DFT results

crystal	system	functional	remark	result
Al(CH3)2Cl adsorbed on an aluminum-terminated Al3Ti(110) slab precovered with 6.4 iodine atoms per nm²	surface cell area 1.4 nm²	optB88-vdW//rev-vdW-DF2	the same calculation in rev-vdW-DF2 missed its lab check on clean surfaces; the surface itself rearranges; the layer rearranges into a lower form than its reference; an adsorbed state may be short-lived	adsorption energy (negative if bound) -0.57 eV
wurtzite CdSe (P6₃mc) with an In-for-Cd substitution of 6.25%, 1.1×10²¹ per cm³	periodic dopant array, charge state q = 0, cell fixed to the undoped r2SCAN+rVV10 lattice, no SOC	LAK on r2SCAN geometries	the same calculation in HSE06 missed its lab check	theoretical change in the band gap (undoped host with as many electrons in jellium) -0.008 eV; rise of the absorption edge (undoped host with as many electrons in jellium) 1.495 eV; optical effective mass (undoped host with as many electrons in jellium) 0.472 m_e; unscreened plasma energy (undoped host with as many electrons in jellium) 1.79 eV
H-ended Ge(111), one H bonded to each top-layer Ge atom	reaction Ge-H* + TiCl4 → Ge-TiCl3* + HCl (ligand exchange on a hydrogen-ended surface), 1.25 nm² surface cell	r2SCAN+rVV10	-	zero-point correction to the activation barrier (from the adsorbed state) -0.07 eV; zero-point correction to the transition-state energy (relative to the separated reactants) -0.06 eV; zero-point correction to the adsorption energy before reaction 0.01 eV; zero-point correction to the reaction energy (from the separated reactants to the separated products) -0.04 eV
pristine Si(100) in the p(2×2) buckled-dimer reconstruction after an uptake of 13.5 H atoms nm⁻²	recoil ejection of H from the surface, outermost H atom with 1 H-Si bond to the surface, 4.337 eV recoil along the outward surface normal, 1.18 nm² cell, 0 K, single trajectory	r2SCAN molecular dynamics	-	rise of the H (at 1.93 fs) 0.54 Å; rise of the H (at 4.19 fs) 1.06 Å; rise of the H (at 7.17 fs) 1.55 Å; rise of the H (at 11.07 fs) 2.01 Å; rise of the H (at 17.61 fs) 2.55 Å